With DFT-r2SCAN, we obtain for Al₂Ag₃La (P6/mmm, No. 191) (crystal structure from r2SCAN) an average carrier speed at the Fermi level of 5.86 ×10⁵ m/s.
With r²SCAN+rVV10, we obtain for BuOH adsorbed on bare Cu2O(111) (coverage 0.81 per nm², intact) an adsorption energy E_ads (negative = exothermic) of -1.51 eV.
Calculations on ZrO₂:Gd (Pca2₁, 6.25% cation-site substitution, 1.56% of O sites vacant for charge balance) ((001) film, -3% biaxial strain, Zr₃₀Gd₂O₆₃ SQS cell, homogeneous polarization switching via the tetragonal phase) with r²SCAN+rVV10 yield a mean distance moved by the anions relative to the cations of 0.542 Å and a path-averaged effective charge of an anion of -2.10 e.
Calculations on the reaction B (adatom) + Si (top layer) → B (top layer) + Si (adatom) (an adatom's exchange into the top layer) on clean Si₀.₅Ge₀.₅(001)-(2×1) strained to Si (−2.0%) (A = 2.36 nm² per surface cell) with transition-state theory on r²SCAN+rVV10 (remark: not checked against measurements; one random arrangement of the alloy) yield a log10 of the rate constant in s⁻¹ at 400 °C of 6.5, a log10 of the rate constant in s⁻¹ at 600 °C of 8.1, a log10 of the rate constant in s⁻¹ at 800 °C of 9.1 and a log10 of the rate constant in s⁻¹ at 1000 °C of 9.7.
With optB88-vdW//r²SCAN+rVV10, we obtain for the reaction C5H13O3Si* + H* → C5H14O3Si at a full inhibitor layer of trimethoxy(propyl)silane (bound by Si(nPr)(OMe)3 + H* → SiC5H13O2* + CH4O; 1.6 per nm²) on amorphous Ta₂O₅ with 4.7 OH/nm² (A = 1.27 nm² per cell) (remark: r2SCAN+rVV10 missed its lab check on layers' densities and losses; one patch of a glass that a learned potential made; other bonds change too; the slab has a lower form) a reaction energy to the adsorbed products of 0.55 eV, an energy of reaction to the separated products of 2.57 eV and a desorption energy of the gaseous by-product of 2.02 eV.
With RPBE, we obtain for Sb_Al in NiAl (nickel monoaluminide) (Pm3̄m, No. 221) (remark: not checked against measurements) a formation energy relative to the most stable Sb site in the extreme Ni-rich limit, where a native defect has zero formation energy of 0.00 eV, a formation energy relative to the most stable Sb site in the extreme Al-rich limit, where a native defect has zero formation energy of 0.00 eV and a defect formation energy relative to the lowest-energy Sb site, with chemical potentials halfway between their extremes of 0.00 eV.
Calculations on Cu_Si in Si (silicon) (charge +1, spin 1, about C3v symmetry, nucleus: Si with 3 Si at 2.35 to 2.36 Å and 1 Cu at 2.42 Å, 2.42 Å from the atom with the most spin) with r²SCAN on HSE06 geometries (remark: the ground state is unsure) yield a N↑ − N↓ in the atom's Voronoi cell of 0.049 electrons.
Calculations on Pca2_1 Hf₀.₅Zr₀.₅O₂:Ge with 3.12% Ge on the cation sublattice and 3.12% uncompensated O vacancies on the O sublattice (0 GPa, Zr₁₆Hf₁₅GeO₆₂ quasirandom supercell, single configuration) with DFT-r2SCAN (remark: not checked against measurements) yield an arithmetic mean of the Voigt and Reuss bulk moduli of 196 GPa and a Hill shear modulus, GH of 101 GPa.